DFT results

crystal & symmetry & system & method & density of states within about 0.2 eV of the Fermi level [states/eV per atom] \\
\hline
Cr & - & (111)-cut slab, roughly 11 angstroms thick & DFT-PBEsol & 1.005 \\
Hf3Ge2(100) surface & P4/mbm & t_film = 14.2 Å & DFT (LDA) & 0.856 \\
B2NAs(010) surface & C2/m & t_film = 3.9 Å & DFT-PBE & 0.197 \\
Ta2NbP3 & - & (10-10)-cut slab, approximately 10 Å in thickness, {11-20}-oriented in the parent hexagonal frame, zirconium in place of the outermost tantalum & DFT (LDA) & 0.701 \\